RPBE predicts that orthorhombic nickel monosilicide (NiSi) (#62) (MnP-type, b < a < c, equibiaxial tensile strain in the (010) plane, relaxed along the plane normal) (remark: not checked against measurements; the functionals may not fail in the same way; not well converged with the k-mesh, so an early peak may not be real) has an ideal biaxial strength (first peak of the true stress) of 1.86 GPa and an engineering biaxial strain at the peak stress of 1.7 %.
ωB97M-V//ωB97X-D3(BJ) predicts that the gas-phase dissociative electron attachment e⁻ + Sn(iPr)(NMe2)2 → Sn(NMe2)2⁻ + iPr (remark: not checked against measurements) has a thermochemical threshold energy at 0 K of 0.19 eV.
transition-state theory on r2SCAN+rVV10 gives the reaction [C2H3O2]* + MoCl5 → Cl* + [C2H3O2]MoCl4* at a full inhibitor layer of acetic acid (bound by AcOH + OH* → C2H3O2* + H2O; 3.8 per nm²), less one molecule per cell, on disordered RuO2 layer on Ru(0001), with 3.8 OH per nm² (a model of ruthenium's native oxide) (1.57 nm² cell, gas at 10 Pa) (remark: not checked against measurements; one patch of a glass that a learned potential made; other bonds change too; the product can fall back, so it assumes a further step that takes 1 s; the reference layer relaxed to a lower form; with estimated vibrations) a log10 of the net rate per site in s⁻¹, ignoring competing reactions (250 °C) of 4.1, a log10 of the net rate per site in s⁻¹, ignoring competing reactions (400 °C) of 3.2 and a log10 of the net rate per site in s⁻¹, ignoring competing reactions (550 °C) of 0.0.
RPBE//rev-vdW-DF2 gives CH₂CHCHCH₂ adsorbed on the Rh (111) facet (remark: the same calculation in rev-vdW-DF2 missed its lab check on binding energies) a harmonic free energy of adsorption at 10 Pa (200 °C) of 0.37 eV, a harmonic free energy of adsorption at 10 Pa (300 °C) of 0.65 eV and a harmonic free energy of adsorption at 10 Pa (400 °C) of 0.93 eV.
transition-state theory on rev-vdW-DF2//r2SCAN+rVV10 predicts that the reaction [C8H11O2Si]* + Mo(CO)6 → [C8H11O2Si]Mo(CO)5* + CO at a full inhibitor layer of trimethoxy(phenyl)silane (bound by SiPh(OMe)3 + H* → SiC8H11O2* + CH4O; 2.1 per nm²), less one molecule per cell, on a-SiO₂ with a surface OH coverage of 4.1 per nm² (A = 1.45 nm², P = 10 Pa) (remark: not checked against measurements; one patch of a glass that a learned potential made; the reference layer relaxed to a lower form; the slab has a lower form; with estimated vibrations) has a log10 of the rate constant of the reaction from the adsorbed state in s⁻¹ (250 °C) of -4.0.
HSE06 ΔSCF on r2SCAN+rVV10 geometries gives a C atom (in C3H9Si; bonded to 3 H and Si; one of 3 alike) of reacted SiMe3Cl (split into C3H9Si (on O) and Cl (on Zn)) on hydroxylated wurtzite ZnO(0001) surface with 5.6 OH per nm² in bridge sites (θ = 0.92 nm⁻²) (remark: its lab check passed, but had no case like this; the slab has an unscreened polarization field; the slab's own field lowers the top's lines by roughly 0.2 eV against the substrate's; other products may be lower) a core-level C 1s binding energy (from the vacuum level of the adsorbate-free surface, calibrated to one measured line) of 287.36 eV.
scalar-relativistic LDA predicts that a neutral Fe atom interacting with a neutral W atom in vacuum (head-on approach along the lowest potential curve found, at the stated c.m. energy) (remark: not checked against measurements) has a distance of closest approach (at 300 eV) of 0.838 Å, a distance of closest approach (at 1000 eV) of 0.636 Å and a distance of closest approach (at 3000 eV) of 0.4622 Å.
scalar-relativistic r2SCAN gives a neutral Ar atom interacting with a neutral Co atom in vacuum (most stable electronic state found within the spin-unrestricted approach) a net number of unpaired spins (2 Å apart) of 3, a net number of unpaired spins (2.2 Å apart) of 3, a net number of unpaired spins (2.4 Å apart) of 3, a net number of unpaired spins (2.6 Å apart) of 3 and a net number of unpaired spins (2.8 Å apart) of 3.
rev-vdW-DF2//r2SCAN+rVV10 predicts that the etch step *YF2 + *O + HF(g) + H2O(g) → *YF2-F + *O-H + H2O(g) (HF splitting its H-F bond over YF2 and O, with H2O as the proton's relay) on fluorinated bixbyite Y2O3(111), with 3.1 bridging F per nm² (1.94 nm² cell) (remark: not checked against measurements; no saddle was found; the barrier from the intact adsorbed state is unknown) has an overall barrier (largest rise from any state to a later one, desorption included) of 1.00 eV.
HSE06 predicts that manganese replacing silicon (Mn_Si) in beta-trisilicon tetranitride (lowest-energy structure taken separately for each charge) (remark: not checked against measurements) has a transition level above valence band (0/-1) of 1.52 eV, a pressure coefficient of the transition level's height above the valence band (0/-1) of 21 meV/GPa and a pressure coefficient of the transition level's depth below the conduction band (0/-1) of -7 meV/GPa.
r2SCAN+rVV10 gives the etch step (*Si)2(*SiF)SiF + ClF(g) → (*Si)(*SiF)SiF2 + *SiCl (ClF breaking the Si-Si back bond) on silicon (100) surface in the 2×1 reconstruction with one fluorine atom at each end of every dimer (1.18 nm² slab model) a length of the new Si-F bond in the product of 1.59 Å and a length of the new Si-Cl bond in the product of 2.10 Å.
scalar-relativistic r2SCAN gives a neutral Zn atom interacting with a neutral Re atom in vacuum (most stable electronic state found within the spin-unrestricted approach) an expectation value of S² (0.35 Å apart) of 0.76, an expectation value of S² (0.4 Å apart) of 0.76, an expectation value of S² (0.45 Å apart) of 0.76, an expectation value of S² (0.5 Å apart) of 0.76, an expectation value of S² (0.6 Å apart) of 0.86 and an expectation value of S² (0.7 Å apart) of 0.76.